Formula & Symmetry & System & Functional & Remark & Enthalpy of formation [eV/atom] \\
\hline
tetragonal Ni$_6$CuCo & #123 & - & WC & doubtful: it includes the strain energy of another functional's geometry & 0.01 \\
monoclinic ordered Mg$_{0.25}$Zn$_{0.75}$Se & #8 & Cm-ordered, unlike-pair fraction 46% & PET-OMAD-S (machine-learned potential) & - & -0.80 \\
monoclinic MnCr$_2$Co$_3$ & #12 & - & MACE-MPA-0 (machine-learned potential) & - & 0.02 \\
orthorhombic MnRh$_5$Ga$_6$ & #71 & - & hybrid DFT (HSE06) & doubtful: it includes the strain energy of another functional's geometry & -0.65 \\
trigonal CuAlF$_6$ & #147 & - & DFT (r2SCAN) & doubtful & -2.76 \\
orthorhombic Y$_2$Ni$_8$SiGe & #71 & - & PET-OMat-S (machine-learned potential) & - & -0.56 \\
tetragonal Sc$_5$Pt$_4$In & #123 & - & vdW-DF & doubtful: it includes the strain energy of another functional's geometry & -1.12 \\
Mo2VTe6 & C2/m & - & r2SCAN+rVV10 & - & -0.30 \\
Ga4Sb3PS4 & Cm & - & PET-OMat-S (machine-learned potential) & doubtful: it relaxed to a cell whose proportions differ from the given one's by over 8% & -0.35 \\
Mn2GeIn & P4/mmm & - & DFT (r2SCAN) & doubtful: it includes the strain energy of another functional's geometry & 0.17 \\
triclinic Cs$_2$CaSnO$_4$ & #1 & - & DFT (PBEsol) & - & -1.91 \\
triclinic MnRh$_4$Au & #2 & - & DFT (r2SCAN) & - & -0.06 \\
Heusler MgNi$_2$Sb & - & - & DFT (PBEsol) & - & -0.27 \\
Mg2Cd2ZnSe5 & Cm & - & DFT (r2SCAN) & doubtful: it includes the strain energy of another functional's geometry & -1.05 \\
BaSiSe3 & C2/m & - & DFT (r2SCAN) & - & -1.33 \\
tetragonal HfFeAuSi$_2$ & #119 & - & WC & - & -0.34 \\